We ran r2SCAN+rVV10 on monoclinic TaSb2(001) with a tetragonal RuO2(100) overlayer and found that its work of separation is 3.66 J/m², its shortest distance across is 1.90 Å and its contact potential is 2.04 eV. We ran HSE06+SOC on GaSb/In0.125Ga0.875As0.3125Sb0.6875 on GaSb(001) and found that its electron barrier from the first layer into the second is -0.351 eV, its hole barrier from the first layer into the second is 0.0632 eV, its computed first layer's gap is 0.589 eV and its computed second layer's gap is 0.302 eV. We ran r2SCAN+rVV10 with HSE06 band edges on cubic PbF2(110) with a cubic InAs(110) overlayer and found that its valence offset (film less substrate) is 3.28 eV and its conduction offset (film less substrate) is -1.86 eV. When BaO(001) (rock salt type) with a Pb(111) overlayer is calculated with r2SCAN+rVV10, the spacing is 3.20 Å. We ran r2SCAN+rVV10 on orthorhombic OsSb2(010) with a tetragonal InGaAs2(100) [zincblende (110)] overlayer and found that its work of separation is 1.42 J/m², its shortest distance across is 2.55 Å and its interface dipole is 0.0994 eV. When tetragonal La2O2Te(101) with an orthorhombic W2C(101) overlayer is calculated with r2SCAN+rVV10 with HSE06 band edges (remark: this method failed a lab check: a barrier's change between two metals on one substrate), the electron barrier is 0.636 eV and the hole barrier is 1.98 eV. When Fm-3m Pt(111) on R-3m RbYS2(10-14) is calculated with r2SCAN+rVV10, the shortest distance across is 2.35 Å and the interface dipole is 2.57 eV. When tetragonal CuAlTe2(001) with a monoclinic CuAl(001) overlayer is calculated with r2SCAN+rVV10, the shortest distance across is 2.33 Å and the interface dipole is -1.08 eV.